{"formula": "Al1 Ga2 La1 Mg1", "sg": "I-4m2", "xc": "r²SCAN", "density of states within about 0.4 eV of the Fermi level [states/eV per atom]": 0.410}
{"formula": "Co1 Mo15", "sg": "Pm-3m", "xc": "r²SCAN", "density of states within about 0.4 eV of the Fermi level [states/eV per atom]": 0.675, "spin polarisation near the Fermi level [%]": 6.35, "largest spin moment on one atom [μB]": 1.892}
{"formula": "Ca3Pd4Sn2", "sg": "C2/m", "case": "Ga substituting for Sn, 1 in 8", "xc": "r²SCAN", "density of states within about 0.4 eV of the Fermi level [states/eV per atom]": 0.425}
{"formula": "La2 P3 Rh4 Sc1", "sg": "P-4m2", "case": "As substituting for P (8-fold site), 1/12 substitution", "xc": "r²SCAN", "density of states within about 0.4 eV of the Fermi level [states/eV per atom]": 0.548}
{"formula": "Co3 Ir1 Si2", "sg": "Pmc21", "xc": "HSE06", "density of states within about 0.4 eV of the Fermi level [states/eV per atom]": 0.214, "spin polarisation near the Fermi level [%]": -5.55, "largest spin moment on one atom [μB]": 1.642}
{"formula": "Ag12 In1 Sn3", "sg": "P4/mmm", "xc": "LDA", "density of states within about 0.4 eV of the Fermi level [states/eV per atom]": 0.325}
{"formula": "Mn4 Mo1 Ti1", "sg": "F-43m", "case": "neutral Ti-on-Mo antisite defect, supercell of 24 atoms", "xc": "rSCAN", "density of states within about 0.4 eV of the Fermi level [states/eV per atom]": 1.362}
{"formula": "A15 Cr3Si", "case": "Na substituting for Si, 1/8 substitution", "xc": "MS1", "density of states within about 0.4 eV of the Fermi level [states/eV per atom]": 0.671}
{"formula": "In1 La1 Zn1", "sg": "P63mc", "case": "Sn substituting for In, 1/8 substitution", "xc": "optB88-vdW", "density of states within about 0.4 eV of the Fermi level [states/eV per atom]": 0.446}
{"formula": "Mo2 S8 Ti1 W1", "sg": "Pmm2", "xc": "HISS", "density of states within about 0.4 eV of the Fermi level [states/eV per atom]": 0.139}
{"formula": "Ag1 Cu7", "sg": "P2/m", "case": "neutral Cu vacancy defect (site 1 of 5), supercell of 32 atoms", "xc": "r²SCAN", "density of states within about 0.4 eV of the Fermi level [states/eV per atom]": 0.281}
{"formula": "Nb1 S8 Ta1 V1 W1", "sg": "Pmm2", "xc": "HSE06+D3(BJ)", "density of states within about 0.4 eV of the Fermi level [states/eV per atom]": 0.135, "largest spin moment on one atom [μB]": 1.486}
{"formula": "BaCu2InS4", "sg": "I-42m", "xc": "LDA", "density of states within about 0.4 eV of the Fermi level [states/eV per atom]": 0.349}
{"formula": "ZrMoN2", "sg": "R-3", "case": "neutral Mo-on-Zr antisite (site 2 of 2), 48-atom cell", "xc": "PBEsol", "density of states within about 0.4 eV of the Fermi level [states/eV per atom]": 0.327}
{"formula": "C15 NbCo2", "sg": "Fd-3m", "xc": "rSCAN", "density of states within about 0.4 eV of the Fermi level [states/eV per atom]": 1.450}
{"formula": "Cr1 Fe4 Ir1", "sg": "F-43m", "case": "neutral Cr vacancy defect, supercell of 24 atoms", "xc": "r²SCAN", "remark": "doubtful: the cells may be in different spin or electronic states, so their differences needn't come from the stated change", "density of states within about 0.4 eV of the Fermi level [states/eV per atom]": 1.205, "spin polarisation near the Fermi level [%]": 16.58, "net spin moment of the cell [μB]": 46.06, "largest spin moment on one atom [μB]": 2.590}